crystal; space group; case; method; modulus of rigidity [GPa]; modulus of elasticity in tension [GPa]; measured
hexagonal TiNiGa; P6̄2m, No. 189; NM calculation; r2SCAN; 76; 197; -
NiRuBe2; Fm-3m; -; r2SCAN; 108; 278; -
V2RuB2; P4/mbm; -; r2SCAN; 186; 460; -
NdNbO4; Cmc21; -; r²SCAN+rVV10; 64.1; 166; -
U; Cmcm; -; r2SCAN; 121.8; 292; shear modulus 83 GPa (298 K), Young's modulus 207 GPa (298 K, wrought, annealed)
tetragonal Na₂RhP; P4/nmm, No. 129; -; r2SCAN; 19; 46; -
Ta3Mo2Ru3B2; Amm2; -; r2SCAN; 104; 277; -
orthorhombic HoAsS; Pnma, No. 62; -; PBE; 58; 141; -